First-principles data

Within DFT (r2SCAN), a (100)-oriented Mn₂Rh₃Bi surface (space group P4/nmm, No. 129) is found to have a workfunction of 4.38 eV.